Calculated properties

Compound; Space group; Method; Result
tetragonal ThCeS₄; P4/mmm, No. 123; r2SCAN; "electric field gradient (EFG) V_zz at cerium nuclei 0.72 ×10²¹ V/m²; asymmetry parameter η of the Ce EFG tensor 0.00; electric field gradient (EFG) V_zz at thorium nuclei -1.42 ×10²¹ V/m²; asymmetry parameter η of the Th EFG tensor 0.00; magnitude of C_Q(Th) 107 MHz; maximum thorium nuclear quadrupole resonance (NQR) frequency 32.0 MHz"
monoclinic Fe₂AgRbCl₈; C2/m, No. 12; HSE06; calculated E_gap 2.70 eV
Ba2BiIrO6; P-1; r2SCAN; modulus of the Ir atomic spin moment with SO coupling 0.72 Bohr magnetons
monoclinic TiNaRbO₃; C2/c, No. 15; r2SCAN; "C44 29.4 GPa; C55 2.9 GPa; C66 18.8 GPa; C15 -2.3 GPa; C25 1.8 GPa; C35 -9.7 GPa"